Simulation summary

We ran r2SCAN on V_O + H near the interface of a-HfO$_2$ on a-SiO$_2$ (5.5 Å into the amorphous SiO2 from interface 1) (remark: one site in one model; the passivant doesn't stay bonded at the defect; its depth differs with its charge; not checked against measurements) and found that its E$_b$(H) referenced to H interstitial 4.0 Å inside a-SiO$_2$, bound > 0, E$_F$ = E$_C$ of a-HfO$_2$ is 0.07 eV.